1. VOCl3 + HI → VOCl2I + HCl (gas-phase protonolysis): transition-state theory with Eckart tunneling on PW6B95-D3(BJ)//ωB97X-D3(BJ) (remark: the same calculation in ωB97M-V missed its lab check on rates) decadic logarithm of the reaction rate constant in cm³ per molecule per second at 100 °C in the high-pressure limit -22.0, decadic logarithm of the reaction rate constant in cm³ per molecule per second at 200 °C in the high-pressure limit -20.1, decadic logarithm of the reaction rate constant in cm³ per molecule per second at 300 °C in the high-pressure limit -18.8, decadic logarithm of the reaction rate constant in cm³ per molecule per second at 400 °C in the high-pressure limit -17.8
2. gas-phase ligand exchange Mo((CH3)3CN)2Cl2 + SiH3N(CH3)2 → Mo((CH3)3CN)2(N(CH3)2)Cl + SiH3Cl: transition-state theory with Eckart tunneling on r²SCAN-D4//ωB97X-D3(BJ) (remark: not checked against measurements) decadic logarithm of the reaction rate constant in cm³ per molecule per second at 100 °C in the high-pressure limit -18.6, decadic logarithm of the reaction rate constant in cm³ per molecule per second at 200 °C in the high-pressure limit -18.1, decadic logarithm of the reaction rate constant in cm³ per molecule per second at 300 °C in the high-pressure limit -17.8, decadic logarithm of the reaction rate constant in cm³ per molecule per second at 400 °C in the high-pressure limit -17.5
3. the gas-phase protolysis MoO2(acac)2 + CH3OH → MoO2(CH3O)(acac) + Hacac, Hacac: acetylacetone (enol), acac: acetylacetonate: transition-state theory with Eckart tunneling on ωB97M-V//ωB97X-D3(BJ) (remark: this method missed its lab check on rates; overstated, as the saddle lies below the reactants) decadic logarithm of the reaction rate constant in cm³ per molecule per second at 100 °C in the high-pressure limit -13.4, decadic logarithm of the reaction rate constant in cm³ per molecule per second at 200 °C in the high-pressure limit -13.7, decadic logarithm of the reaction rate constant in cm³ per molecule per second at 300 °C in the high-pressure limit -13.9, decadic logarithm of the reaction rate constant in cm³ per molecule per second at 400 °C in the high-pressure limit -14.0
4. the gas-phase insertion Ru(CH3)Cp(CO)2 + SiF2 → Ru(SiF2CH3)Cp(CO)2: transition-state theory with Eckart tunneling on r²SCAN-D4//ωB97X-D3(BJ) (remark: the same calculation in ωB97M-V missed its lab check on rates; one step's saddle wasn't found in DFT; may be far slower at low pressure) decadic logarithm of the reaction rate constant in cm³ per molecule per second at 100 °C in the high-pressure limit -22.5, decadic logarithm of the reaction rate constant in cm³ per molecule per second at 200 °C in the high-pressure limit -20.8, decadic logarithm of the reaction rate constant in cm³ per molecule per second at 300 °C in the high-pressure limit -19.7, decadic logarithm of the reaction rate constant in cm³ per molecule per second at 400 °C in the high-pressure limit -18.9
5. Mo(OH)3Cl2 + H2O → Mo(OH)4Cl + HCl (gas-phase protonolysis): transition-state theory with Eckart tunneling on PBE0-D3(BJ)//ωB97X-D3(BJ) (remark: the same calculation in ωB97M-V missed its lab check on rates) decadic logarithm of the reaction rate constant in cm³ per molecule per second at 100 °C in the high-pressure limit -16.3, decadic logarithm of the reaction rate constant in cm³ per molecule per second at 200 °C in the high-pressure limit -15.8, decadic logarithm of the reaction rate constant in cm³ per molecule per second at 300 °C in the high-pressure limit -15.4, decadic logarithm of the reaction rate constant in cm³ per molecule per second at 400 °C in the high-pressure limit -15.1